DFT-PBEsol gives InAlO3 (space group #161) (remark: without LO-TO splitting) a highest phonon wavenumber at q = 0 (without LO–TO splitting) of 675 1/cm.